First-principles data

crystal	space group	case	functional	remark	result
YBiO3	P-3m1	2 + 2 superlattice	HSE06 hybrid DFT	-	elastic constant C44 53.12 GPa; Poisson's ratio (Hill average) 0.383; longitudinal speed of sound in a polycrystal 4.869 km/s; transverse speed of sound in a polycrystal 2.122 km/s; elastic Debye temperature 293.6 K
MgCdTeSe	P4/mmm	1 + 1 superlattice	PET-OMAD-S (machine-learned potential)	-	elastic constant C44 24.84 GPa; highest zone-centre vibration of the computed cell 201.2 cm⁻¹; Poisson's ratio (Hill average) 0.284; longitudinal speed of sound in a polycrystal 4.109 km/s; transverse speed of sound in a polycrystal 2.256 km/s; elastic Debye temperature 259.5 K
TaVIr2	P4/mmm	1 + 1 superlattice	PET-OMat-S (machine-learned potential)	-	elastic constant C44 134.7 GPa; Poisson's ratio (Hill average) 0.300; longitudinal speed of sound in a polycrystal 4.969 km/s; transverse speed of sound in a polycrystal 2.654 km/s; elastic Debye temperature 358.0 K
TiCo2As2	P-3m1	-	SevenNet-l3i5 (machine-learned potential)	-	elastic constant C44 41.79 GPa; highest zone-centre vibration of the computed cell 279.5 cm⁻¹; Poisson's ratio (Hill average) 0.386; longitudinal speed of sound in a polycrystal 4.724 km/s; transverse speed of sound in a polycrystal 2.035 km/s; elastic Debye temperature 279.1 K
BaSrHgSn	P4/mmm	1 + 1 superlattice	PET-MAD-S 1.6 (machine-learned potential)	-	elastic constant C44 26.25 GPa; Poisson's ratio (Hill average) 0.196; longitudinal speed of sound in a polycrystal 3.348 km/s; transverse speed of sound in a polycrystal 2.059 km/s; elastic Debye temperature 207.9 K
molybdenum monoarsenide	I4_1md	-	PET-MAD-S 1.6 (machine-learned potential)	-	elastic constant C44 87.85 GPa; Poisson's ratio (Hill average) 0.268; longitudinal speed of sound in a polycrystal 5.768 km/s; transverse speed of sound in a polycrystal 3.247 km/s; elastic Debye temperature 424.8 K
Na2NiCuAs2	P-6m2	-	SevenNet-l3i5 (machine-learned potential)	-	elastic constant C44 10.09 GPa; Poisson's ratio (Hill average) 0.363; longitudinal speed of sound in a polycrystal 3.779 km/s; transverse speed of sound in a polycrystal 1.752 km/s; elastic Debye temperature 216.8 K
CrMoGe2O4	R-3m	1 + 1 superlattice	PET-OMat-S (machine-learned potential)	doubtful: it relaxed to a cell whose proportions differ from the given one's by over 8%	elastic constant C44 21.32 GPa; Poisson's ratio (Hill average) 0.345; longitudinal speed of sound in a polycrystal 5.356 km/s; transverse speed of sound in a polycrystal 2.604 km/s; elastic Debye temperature 365.2 K